Task: estimate the CCSD(T)//ωB97X-D3(BJ) result for gaseous NiI2 (name: nickel diiodide) (remark: not checked against measurements).
Answer: ionisation energy (vertical) 9.56 eV and adiabatic electron affinity (EA_a) 3.42 eV

Task: estimate the ωB97M-V//ωB97X-D3(BJ) result for gaseous MoCl5(NMe3) (name: pentachloro(trimethylamine)molybdenum) (remark: not checked against measurements; far from the other functionals).
Answer: ionisation energy (vertical) 8.96 eV, adiabatic electron affinity (EA_a) 4.16 eV and vertical detachment energy of the anion 4.35 eV

Q: What does CCSD(T)//ωB97X-D3(BJ) give for gaseous NiFCl (name: chlorofluoronickel) (remark: not checked against measurements)?
A: The ionisation energy (vertical) is 11.83 eV, the EA_vert is 2.64 eV, the adiabatic electron affinity (EA_a) is 2.68 eV and the vertical detachment energy of the anion is 2.95 eV.

Q: What does ωB97M-V//ωB97X-D3(BJ) give for gaseous BMe(OMe)2 (name: dimethoxy(methyl)borane) (remark: not checked against measurements)?
A: The ionisation energy (vertical) is 10.47 eV and the adiabatic ionization energy (AIE) is 9.93 eV.

Task: estimate the PBE0-D3(BJ)//ωB97X-D3(BJ) result for gaseous Zn(tBu) (name: (tert-butyl)zinc) (remark: not checked against measurements).
Answer: ionisation energy (vertical) 6.71 eV, adiabatic ionization energy (AIE) 6.57 eV, EA_vert 0.71 eV, adiabatic electron affinity (EA_a) 0.81 eV and vertical detachment energy of the anion 0.85 eV

Q: What does ωB97M-V//ωB97X-D3(BJ) give for gaseous ZrCpBr (name: bromo(cyclopentadienyl)zirconium) (remark: not checked against measurements)?
A: The ionisation energy (vertical) is 6.26 eV, the adiabatic ionization energy (AIE) is 6.24 eV and the EA_vert is 0.65 eV.

Task: estimate the r2SCAN-D4//ωB97X-D3(BJ) result for gaseous WF2Cl2 (name: dichlorodifluorotungsten) (remark: not checked against measurements).
Answer: ionisation energy (vertical) 8.42 eV, adiabatic ionization energy (AIE) 7.99 eV, EA_vert 0.90 eV, adiabatic electron affinity (EA_a) 2.33 eV and vertical detachment energy of the anion 2.57 eV

Q: What does PBE0-D3(BJ)//ωB97X-D3(BJ) give for gaseous Mo(cod)(CO)3 (name: tricarbonyl(1,5-cyclooctadiene)molybdenum) (remark: not checked against measurements)?
A: The ionisation energy (vertical) is 7.12 eV, the adiabatic ionization energy (AIE) is 6.91 eV, the EA_vert is 1.18 eV, the adiabatic electron affinity (EA_a) is 1.44 eV and the vertical detachment energy of the anion is 1.76 eV.

Task: estimate the r2SCAN-D4//ωB97X-D3(BJ) result for gaseous Ti(OEt)2 (name: diethoxotitanium) (remark: not checked against measurements).
Answer: ionisation energy (vertical) 6.45 eV, adiabatic ionization energy (AIE) 6.16 eV, EA_vert 0.28 eV, adiabatic electron affinity (EA_a) 0.35 eV and vertical detachment energy of the anion 0.36 eV

Q: What does PBE0-D3(BJ)//ωB97X-D3(BJ) give for gaseous Ti(SiH3)(OMe)3 (name: trimethoxo(silyl)titanium) (remark: not checked against measurements)?
A: The ionisation energy (vertical) is 8.33 eV, the adiabatic ionization energy (rearranged cation) is 6.36 eV, the adiabatic electron affinity (EA_a) is 0.87 eV and the vertical detachment energy of the anion is 1.65 eV.

Task: estimate the PBE0-D3(BJ)//ωB97X-D3(BJ) result for gaseous thd (name: the neutral radical of the 2,2,6,6-tetramethyl-3,5-heptanedionato ligand) (remark: not checked against measurements).
Answer: ionisation energy (vertical) 8.86 eV, adiabatic ionization energy (rearranged cation) 6.10 eV, EA_vert 2.27 eV and vertical detachment energy of the anion 3.07 eV

Task: estimate the ωB97M-V//ωB97X-D3(BJ) result for gaseous Ti(OiPr)3 (name: triisopropoxotitanium) (remark: not checked against measurements).
Answer: ionisation energy (vertical) 6.81 eV, adiabatic ionization energy (AIE) 6.45 eV, adiabatic electron affinity (EA_a) 0.16 eV and vertical detachment energy of the anion 0.27 eV

Task: estimate the PBE0-D3(BJ)//ωB97X-D3(BJ) result for gaseous SnMe3(GeH3) (name: (germyl)trimethyltin) (remark: not checked against measurements).
Answer: ionisation energy (vertical) 8.98 eV and adiabatic ionization energy (AIE) 8.13 eV

Task: estimate the r2SCAN-D4//ωB97X-D3(BJ) result for gaseous SnH(OMe) (name: hydrido(methoxo)tin) (remark: not checked against measurements).
Answer: ionisation energy (vertical) 8.87 eV, adiabatic ionization energy (AIE) 8.39 eV, EA_vert 0.84 eV, adiabatic electron affinity (EA_a) 1.03 eV and vertical detachment energy of the anion 1.12 eV

Q: What does B2GP-PLYP-D3(BJ)//ωB97X-D3(BJ) give for gaseous Cu(OH) (name: hydroxocopper) (remark: not checked against measurements)?
A: The ionisation energy (vertical) is 9.52 eV, the adiabatic ionization energy (AIE) is 9.44 eV, the EA_vert is 0.93 eV, the adiabatic electron affinity (EA_a) is 0.94 eV and the vertical detachment energy of the anion is 1.03 eV.

Q: What does PBE0-D3(BJ)//ωB97X-D3(BJ) give for gaseous Fe(OH)2 (name: dihydroxoiron) (remark: not checked against measurements)?
A: The ionisation energy (vertical) is 9.25 eV, the adiabatic ionization energy (AIE) is 8.97 eV, the EA_vert is 0.80 eV, the adiabatic electron affinity (EA_a) is 0.96 eV and the vertical detachment energy of the anion is 1.09 eV.

Q: What does PBE0-D3(BJ)//ωB97X-D3(BJ) give for gaseous SiCl3(NEtMe) (name: trichloro(ethylmethylamino)silane) (remark: not checked against measurements)?
A: The ionisation energy (vertical) is 8.85 eV, the adiabatic ionization energy (AIE) is 8.29 eV, the adiabatic electron affinity (EA_a) is 0.30 eV and the vertical detachment energy of the anion is 2.44 eV.

Q: What does ωB97M-V//ωB97X-D3(BJ) give for gaseous WF5(OSiMe3) (name: pentafluoro(trimethylsiloxo)tungsten) (remark: not checked against measurements)?
A: The ionisation energy (vertical) is 11.25 eV, the adiabatic ionization energy (AIE) is 9.98 eV, the EA_vert is 1.97 eV, the adiabatic electron affinity (EA_a) is 2.62 eV and the vertical detachment energy of the anion is 3.36 eV.

Q: What does PBE0-D3(BJ)//ωB97X-D3(BJ) give for gaseous In(tBu)3 (name: tris(tert-butyl)indium) (remark: not checked against measurements)?
A: The ionisation energy (vertical) is 7.28 eV, the adiabatic ionization energy (AIE) is 6.57 eV, the adiabatic electron affinity (EA_a) is 0.67 eV and the vertical detachment energy of the anion is 1.21 eV.

Q: What does B2GP-PLYP-D3(BJ)//ωB97X-D3(BJ) give for gaseous BiO (name: bismuth monoxide) (remark: not checked against measurements)?
A: The ionisation energy (vertical) is 7.93 eV, the adiabatic ionization energy (AIE) is 8.03 eV, the EA_vert is 0.97 eV, the adiabatic electron affinity (EA_a) is 1.14 eV and the vertical detachment energy of the anion is 1.08 eV.

Q: What does B2GP-PLYP-D3(BJ)//ωB97X-D3(BJ) give for gaseous SnOBr2 (name: dibromooxotin) (remark: not checked against measurements)?
A: The ionisation energy (vertical) is 10.13 eV, the adiabatic ionization energy (AIE) is 9.68 eV, the EA_vert is 1.75 eV, the adiabatic electron affinity (EA_a) is 2.75 eV and the vertical detachment energy of the anion is 4.08 eV.

Q: What does ωB97M-V//ωB97X-D3(BJ) give for gaseous Al(O2CH)2 (name: bis(formato)aluminium) (remark: not checked against measurements)?
A: The ionisation energy (vertical) is 7.47 eV, the adiabatic ionization energy (AIE) is 5.94 eV, the EA_vert is 0.57 eV, the adiabatic electron affinity (rearranged anion) is 1.69 eV and the vertical detachment energy (VDE) of the structurally rearranged anion is 3.34 eV.

Task: estimate the B2GP-PLYP-D3(BJ)//ωB97X-D3(BJ) result for gaseous SiMe2(OiPr) (name: isopropoxodimethylsilicon) (remark: not checked against measurements).
Answer: ionisation energy (vertical) 7.02 eV, adiabatic ionization energy (AIE) 5.76 eV, EA_vert 0.26 eV, adiabatic electron affinity (EA_a) 0.89 eV and vertical detachment energy of the anion 1.54 eV

Task: estimate the r2SCAN-D4//ωB97X-D3(BJ) result for gaseous AlH(NMe3) (name: hydrido(trimethylamine)aluminium) (remark: not checked against measurements).
Answer: ionisation energy (vertical) 6.34 eV and adiabatic ionization energy (AIE) 6.00 eV

Task: estimate the ωB97M-V//ωB97X-D3(BJ) result for gaseous SiH2FI (name: fluoroiodosilane).
Answer: ionisation energy (vertical) 10.03 eV and adiabatic ionization energy (AIE) 9.68 eV

Task: estimate the PBE0-D3(BJ)//ωB97X-D3(BJ) result for gaseous MnCl (name: manganese monochloride) (remark: not checked against measurements).
Answer: ionisation energy (vertical) 8.01 eV, adiabatic ionization energy (AIE) 7.86 eV, EA_vert 1.15 eV, adiabatic electron affinity (EA_a) 1.21 eV and vertical detachment energy of the anion 1.30 eV

Q: What does PBE0-D3(BJ)//ωB97X-D3(BJ) give for gaseous SbI3 (name: antimony triiodide) (remark: not checked against measurements)?
A: The ionisation energy (vertical) is 8.82 eV, the adiabatic ionization energy (rearranged cation) is 8.80 eV and the adiabatic electron affinity (EA_a) is 2.27 eV.

Q: What does B2GP-PLYP-D3(BJ)//ωB97X-D3(BJ) give for gaseous AlMe3(CO) (name: carbonyltrimethylaluminium) (remark: not checked against measurements)?
A: The ionisation energy (vertical) is 9.45 eV, the adiabatic ionization energy (AIE) is 8.51 eV, the adiabatic electron affinity (EA_a) is 0.53 eV and the vertical detachment energy of the anion is 1.46 eV.

Q: What does B2GP-PLYP-D3(BJ)//ωB97X-D3(BJ) give for gaseous GaCl2(NMe3) (name: dichloro(trimethylamine)gallium) (remark: not checked against measurements)?
A: The ionisation energy (vertical) is 7.52 eV, the adiabatic ionization energy (AIE) is 6.25 eV, the EA_vert is 1.15 eV, the adiabatic electron affinity (EA_a) is 2.16 eV and the vertical detachment energy of the anion is 3.13 eV.

Task: estimate the B2GP-PLYP-D3(BJ)//ωB97X-D3(BJ) result for gaseous TaEt (name: ethyltantalum) (remark: not checked against measurements).
Answer: ionisation energy (vertical) 6.76 eV, adiabatic ionization energy (rearranged cation) 6.60 eV, EA_vert 0.31 eV, adiabatic electron affinity (EA_a) 0.41 eV and vertical detachment energy of the anion 0.47 eV

Q: What does B2GP-PLYP-D3(BJ)//ωB97X-D3(BJ) give for gaseous AlBr3(NCMe) (name: (acetonitrile)tribromoaluminium) (remark: not checked against measurements)?
A: The ionisation energy (vertical) is 9.56 eV, the adiabatic ionization energy (AIE) is 9.10 eV, the EA_vert is 0.14 eV, the adiabatic electron affinity (EA_a) is 1.27 eV and the vertical detachment energy of the anion is 2.87 eV.

Q: What does CCSD(T)//ωB97X-D3(BJ) give for gaseous Si(tBu)Cl2 (name: (tert-butyl)dichlorosilicon) (remark: not checked against measurements)?
A: The ionisation energy (vertical) is 8.09 eV, the adiabatic ionization energy (AIE) is 7.03 eV, the EA_vert is 1.41 eV and the vertical detachment energy of the anion is 2.98 eV.